{"formula": "orthorhombic ZrPbF6", "sg": "Cmme", "xc": "r2SCAN+rVV10", "energy of hydrolysis to HF [eV per H₂O]": 0.74}
{"formula": "TaXeF7", "sg": "P1", "case": "anion: F", "xc": "r2SCAN+D4", "energy of hydrolysis to HF [eV per H₂O]": -1.17}
{"formula": "rhombohedral PtCoF6", "sg": "R-3", "case": "anion: F", "xc": "r2SCAN", "energy of hydrolysis to HF [eV per H₂O]": -0.21}
{"formula": "orthorhombic ThPbF6", "sg": "Pmn2_1", "xc": "r2SCAN+rVV10", "energy of hydrolysis to HF [eV per H₂O]": 1.11}